PBEsol on r2SCAN+rVV10 geometries gives the 8-formula-unit SrHfO3 perovskite supercell with 1 Sc substituted for Hf and 1 F for O (minimum-energy configuration among those sampled, fully optimized, P1 symmetry, a ≤ b ≤ c in pseudocubic notation) (remark: not checked against measurements) a mean Sc Born charge Z* parallel to a of 4.57 e, an avg. Sc Born effective charge (BEC, bb component) of 3.61 e, an average dynamical effective charge of scandium in the c direction of 4.64 e, a mean O Born charge Z* parallel to a of -2.74 e, an avg. O Born effective charge (BEC, bb component) of -2.61 e and an average dynamical effective charge of oxygen in the c direction of -2.74 e.
PBEsol on r2SCAN+rVV10 geometries gives perovskite SrHfO3 with 2 Sc for Hf and 1 O vacancy in 8 formula units (lowest arrangement found, stress-free, space group Pm, pseudocubic axes a ≤ b ≤ c) (remark: not checked against measurements) a mean Sc Born charge Z* parallel to a of 2.81 e, an avg. Sc Born effective charge (BEC, bb component) of 4.35 e, an average dynamical effective charge of scandium in the c direction of 4.39 e, a mean O Born charge Z* parallel to a of -2.61 e, an avg. O Born effective charge (BEC, bb component) of -2.69 e and an average dynamical effective charge of oxygen in the c direction of -2.71 e.
PBEsol on r2SCAN+rVV10 geometries predicts that rutile TiO2 with 1 Sc for Ti and 1 Sb for Ti in 8 formula units (lowest arrangement found, stress-free, space group C2/m, the ideal rutile cell's axes a ≤ b) (remark: not checked against measurements) has a mean Sc Born charge Z* parallel to a of 4.18 e, an avg. Sc Born effective charge (BEC, bb component) of 4.18 e, an average dynamical effective charge of scandium in the c direction of 5.39 e, a mean O Born charge Z* parallel to a of -2.84 e, an avg. O Born effective charge (BEC, bb component) of -2.84 e and an average dynamical effective charge of oxygen in the c direction of -3.25 e.